Simulation summary

r2SCAN+rVV10 gives cleavage along the (0001) plane of molybdenum(IV) selenide [#194] (2H stacking, split between two selenium planes initially separated by 3.24 Å) a longitudinal modulus along the plane normal of 47 GPa.